At the r2SCAN level, Hf2ZnN in R-3m shows a heat of formation of -1.05 eV/atom.
At the HISS level, HfTa2Cu in P4/mmm, No. 123 shows an average volume per atom of 17.6 Å³ per atom.
According to r2SCAN, WRh in P4/mmm, No. 123 has an elastic stiffness coefficient c13 of 208.1 GPa, an elastic stiffness coefficient c33 of 529.8 GPa, an elastic stiffness coefficient c44 of 199.2 GPa, a ν (Hill average) of 0.279, a longitudinal sound velocity vl (polycrystalline) of 5.750 km s⁻¹ and a S-wave velocity of the polycrystalline material of 3.183 km s⁻¹.
According to vdW-DF-cx, LaAgCdP2 in P3m1, No. 156 (remark: doubtful: it includes the strain energy of another functional's geometry) has a heat of formation of -0.70 eV/atom.
At the optB88-vdW level, ordered ScCuSTe0.5Se0.5 in Cm, No. 8 (remark: doubtful: it includes the strain energy of another functional's geometry) shows an energy of mixing ΔE_mix (reference states: ScCuSSe and ScCuSTe, both in space group C2/m) of 11.40 meV atom⁻¹.
According to SCAN+rVV10, WNi3In2 in P4/mmm has an average volume per atom of 14.1 Å³ per atom.
At the PBEsol level, MgAg2SnS4 in P-42m, No. 111 (-3% biaxial strain in the (001) plane) shows an average volume per atom of 22.8 Å³ per atom.
According to r2SCAN, V5Ni in Cmmm (remark: without LO-TO splitting) has a highest-frequency Γ mode without LO–TO splitting of 306 cm⁻¹.
According to PBEsol, Rh2CuAl in Fm-3m, No. 225 has a lowest ω_opt(Γ) (< 0 if imaginary) of 182.1 cm⁻¹.
At the SevenNet-l3i5 (machine-learned potential) level, Rb2PdF5 in P4/mmm (-1.2% biaxial strain in the (100) plane) (remark: without LO-TO splitting) shows a highest-frequency Γ mode without LO–TO splitting of 476 cm⁻¹.
According to r2SCAN, ordered ZnGaSnSb2.5P0.5 in C2, No. 5 has an average volume per atom of 29.1 Å³ per atom.
According to GFN1-xTB (tight binding), Ga4Al2P3As3 in P-4m2, No. 115 (+1.5% uniaxial strain along [100]) has a strain-induced change in total energy of 1.271 meV atom⁻¹ and a uniaxial normal stress (compression negative) of 1.235 GPa.
According to GAM, AgGaSe2 in P-4m2 has a calculated bandgap energy of 0.00 eV. Experiment gives AgGaSe2 (chalcopyrite, I-42d) a band gap of 1.74 eV (direct).
According to r2SCAN+D3(BJ), AcLuO2Se in C2/m, No. 12 (remark: doubtful: it includes the strain energy of another functional's geometry) has an energy of mixing ΔE_mix (reference states: Ac2O2Se and Lu2O2Se, both in space group P-3m1) of 74.30 meV atom⁻¹.
At the PBEsol level, Cs2WO2S2 in C2/c, No. 15 (-1.5% biaxial strain in the (001) plane) shows a strain-induced change in total energy of 1.132 meV atom⁻¹ and an average in-plane stress (σxx + σyy)/2 (tensile > 0) of -0.436 GPa.
According to PBEsol+DMFT, Nb2Rh2BiSb in P-4m2, No. 115 has a max. long-lived d moment (PM state) of 0.672 μB, a maximum equal-time d-shell moment of 1.884 μB and a mass enhancement m*/m of 1.291.
At the HSE12 level, CaMg2Pt3 in P4/mmm, No. 123 (on the lattice of CaMg2Au3) (remark: without LO-TO splitting) shows a highest-frequency Γ mode without LO–TO splitting of 246 cm⁻¹.
At the HSE06 level, Ba3HfZr2O9 in P-3m1, No. 164 (+2.25% shear strain between [0001] and [11-20]) shows a calculated bandgap energy of 4.76 eV.
According to PBEsol, La2AgIn3 in P3m1, No. 156 has a heat of formation of -0.53 eV/atom.
According to HSE06, ScTi in P-3m1, No. 164 (2 + 2 superlattice) (remark: doubtful) has a net spin moment of 0.34 μB/atom.
According to GW (G0W0 from r2SCAN), Al3PAs2 in P3m1, No. 156 has a calculated min. direct gap of 2.762 eV.
At the r2SCAN level, PdPtSb2 in P-3m1, No. 164 shows an ab-plane electron-phonon resistivity at 300 K of 17.52 μΩ cm, a c-axis resistivity due to electron-phonon scattering at 300 K of 23.05 μΩ cm, an electron-phonon mass enhancement parameter λ of 0.675 and an electron mean free path at 300 K of 6.539 nm.
At the HSE06 level, Ba3SrNb2O9 in P-3m1, No. 164 (-4.5% biaxial strain in the (10-10) plane, other dimensions held) (remark: without LO-TO splitting) shows a highest-frequency Γ mode without LO–TO splitting of 915 cm⁻¹.
According to PBEsol, LaGaAsF in P4/nmm, No. 129 (remark: without LO-TO splitting) has a highest-frequency Γ mode without LO–TO splitting of 279 cm⁻¹.